Calculated properties

[r2SCAN with HSE06 band edges] triclinic WO₃, W monovacancy, site 2i at 0.25 0.53 0.72 (remark: further charges may be stable): number of unpaired spins in charge state +4 = 0.00, number of unpaired spins in charge state +2 = 2, number of unpaired spins in charge state -2 = 2, number of unpaired spins in charge state -6 = 0.00
[r2SCAN+rVV10 with HSE06 band edges] orthorhombic Cd2 Se3 Zn1 (space group Imm2), Cd-site Sm (remark: 4f levels left out): (+/0) charge transition level above the VBM = 1.69 eV, (+/0) charge transition level below the CBM = 0.02 eV
[hybrid DFT (HSE06)] Cu₂ZnSi₀.₈₇₅Sn₀.₁₂₅S₄ (space group Pmn2₁), random substitutional alloy: calculated energy gap including spin-orbit interaction = 2.29 eV, calculated bowing parameter b of the energy gap = 1.81 eV
[r2SCAN+rVV10] HIO3 (space group P212121), (100) surface, ending in O over H, I and O: surface energy γ = 0.41 J/m²
[r2SCAN with HSE06 band edges] monoclinic O8 Sn1 Sr1 V2 (space group C2/c), vanadium-site Mo: zero-phonon line for hole capture in charge state 0 = 4.05 eV, Franck-Condon shift dFC for capture of a hole by a center of charge 0 = 0.67 eV, average phonon energy ⟨ħω⟩ for hole trapping at a defect of charge 0 = 86 meV, HR factor S, lower limit (h⁺ capture, charge state 0) = 7.8, classical barrier height Eb for nonradiative h⁺ capture at q = 0 = 4.23 eV, PL band maximum ħω_max for radiative capture of a VBM hole in charge state 0 = 3.37 eV
[r2SCAN+rVV10] MnPd2O6 (space group P-31m), (0001) surface, ending in 3 O over MnPd2: change in distance of the outermost O atoms from the slab midplane on relaxation = 0.01 Å
[r2SCAN with HSE06 band edges] monoclinic Cu1 Ga1 S1 Te1 (space group Cc), Cu-site Tm (remark: further charges may be stable): zero-phonon transition energy for electron capture by the q = +1 defect = 0.82 eV, relaxation energy E_rel (electron capture, initial charge +1) = 0.52 eV, avg. phonon energy (e⁻ capture at q = +1) = 21 meV, lower bound on the Huang–Rhys factor S for electron capture in charge state +1 = 25.4, classical energy barrier to non-radiative electron capture by the defect in charge state +1 = 0.04 eV
[DFT (r2SCAN)] Zr4RhIr (space group I422), (101) surface, ending in Zr over Ir: electron work function = 3.76 eV